Computed values

gas-phase dissociative electron attachment e⁻ + ZrCl3(OPh) → ZrCl3⁻ + OPh by PBE0-D3(BJ)//ωB97X-D3(BJ) (remark: not checked against measurements; a ground state's spin is unsure) → thermochemical threshold Eth(0 K) 2.83 eV
reaction Rh(Cp)* + H* → Rh* + CpH* on Rh(211) by r²SCAN+rVV10//rev-vdW-DF2 (remark: this method puts whole depositions too far uphill; the slab's lower magnetic state isn't used) → energy change of the surface reaction, each species adsorbed on its own 0.52 eV
an O vacancy in amorphous In2O3, 180-atom sample no. 5 by DFT-r2SCAN (remark: a learned potential made the glass; not checked against measurements; the RPA puts such levels lower in energy) → defect level +2/0 below EC (positive = below the CBM), with each charge state at its minimum-energy site -0.83 eV
gaseous WCl5(OH), name: pentachloro(hydroxo)tungsten by binary-encounter-Bethe (BEB) theory on Hartree-Fock orbitals with an ωB97M-V threshold (remark: not checked against measurements; Hartree-Fock's electronic state may differ from DFT's) → total EI cross section (12 eV) 0.112 Å², total EI cross section (15 eV) 1.77 Å², total EI cross section (20 eV) 6.40 Å², total EI cross section (30 eV) 13.0 Å², total EI cross section (50 eV) 18.7 Å², total EI cross section (70 eV) 19.9 Å²
an adlayer of atomic N on Ni(111), 0.85 nm² cell by RPBE//rev-vdW-DF2 (remark: not checked against measurements; lies above a mixture of thinner and denser layers in rev-vdW-DF2) → average formation energy per adsorbate with respect to N₂ gas, 11.8 adsorbates/nm² 0.75 eV, average formation energy per adsorbate with respect to N₂ gas, 17.7 adsorbates/nm² 1.73 eV
bare W(110), surface W atom (bonded to H and 10 W, and to C of the adsorbate; level with the adsorbate-free surface's top heavy atom) beside reacted Ta(NMe2)5 (split into C8H24N4Ta (on W) and C2H6N (on W)), coverage 0.88 per nm² by PBEsol ΔSCF on r²SCAN+rVV10 geometries (remark: its lab check passed, but had no case like this; other products may be lower) → W 4f7/2 core-level binding energy (CLBE, Fermi-level reference, aligned to one measured peak) 31.19 eV, W 4f7/2 core-level shift with respect to the substrate line -0.20 eV
gas-phase reaction ZrMe → Zr + Me by PBE0-D3(BJ) (remark: a ground state's spin is unsure) → d_reactant(Zr-C), leaving ligand 2.158 Å, total Mayer-Wiberg bond order to the leaving ligand 1.01, relaxed force constant (1/compliance constant) of the scissile bond 191 N/m, total Bader charge of the departing ligand in the reactant complex -0.54 e, electronic dissociation energy to unrelaxed fragments 302 kJ mol⁻¹
gas-phase dissociative electron attachment e⁻ + MeNH2 → CH3 + NH2⁻, parent molecule: methylamine by B2GP-PLYP-D3(BJ)//ωB97X-D3(BJ) (remark: not checked against measurements) → thermochemical threshold Eth(0 K) 2.81 eV